Computed values

[r2SCAN+rVV10] N2O adsorbed on amorphous SiO2 with 4.1 Si-CH3 per nm², coverage 0.69 per nm², intact (remark: one small patch, and a learned potential made the glass): minimum nonbonded N(ads)···O(surf) distance = 3.00 Å, largest change in N-O bond length on adsorption = -0.001 Å, largest change in N–N bond distance upon adsorption = 0.000 Å